Calculated properties

gaseous GaMe(AsH3), name: (arsine)(methyl)gallium by G0W0@ωB97X-D3(BJ)//ωB97X-D3(BJ) (remark: not checked against measurements) → BE of occupied level 2 (levels counted from the highest, degeneracies grouped) 10.3 eV, BE of occupied level 3 (levels counted from the highest, degeneracies grouped) 13.1 eV, BE of occupied level 4 (levels counted from the highest, degeneracies grouped) 13.1 eV, BE of occupied level 5 (levels counted from the highest, degeneracies grouped) 13.7 eV, BE of occupied level 6 (levels counted from the highest, degeneracies grouped) 21.1 eV, BE of occupied level 7 (levels counted from the highest, degeneracies grouped) 21.3 eV
gaseous SnMe3Cl, name: chlorotrimethyltin by G0W0@ωB97X-D3(BJ)//ωB97X-D3(BJ) (remark: not checked against measurements) → BE of occupied level 2 (levels counted from the highest, degeneracies grouped) 11.5 eV, BE of occupied level 3 (levels counted from the highest, degeneracies grouped) 11.7 eV, BE of occupied level 4 (levels counted from the highest, degeneracies grouped) 14.3 eV, BE of occupied level 5 (levels counted from the highest, degeneracies grouped) 14.6 eV, BE of occupied level 6 (levels counted from the highest, degeneracies grouped) 15.6 eV, BE of occupied level 7 (levels counted from the highest, degeneracies grouped) 22.3 eV
gaseous AlH(AsH3), name: (arsine)hydridoaluminium by G0W0@ωB97X-D3(BJ)//ωB97X-D3(BJ) (remark: not checked against measurements) → BE of occupied level 2 (levels counted from the highest, degeneracies grouped) 10.2 eV, BE of occupied level 3 (levels counted from the highest, degeneracies grouped) 13.2 eV, BE of occupied level 4 (levels counted from the highest, degeneracies grouped) 13.9 eV, BE of occupied level 5 (levels counted from the highest, degeneracies grouped) 13.9 eV, BE of occupied level 6 (levels counted from the highest, degeneracies grouped) 21.4 eV
gaseous InH2(iPr), name: dihydrido(isopropyl)indium by G0W0@ωB97X-D3(BJ)//ωB97X-D3(BJ) (remark: not checked against measurements) → BE of occupied level 2 (levels counted from the highest, degeneracies grouped) 10.3 eV, BE of occupied level 3 (levels counted from the highest, degeneracies grouped) 12.1 eV, BE of occupied level 4 (levels counted from the highest, degeneracies grouped) 12.2 eV, BE of occupied level 5 (levels counted from the highest, degeneracies grouped) 13.5 eV, BE of occupied level 6 (levels counted from the highest, degeneracies grouped) 13.7 eV, BE of occupied level 7 (levels counted from the highest, degeneracies grouped) 14.1 eV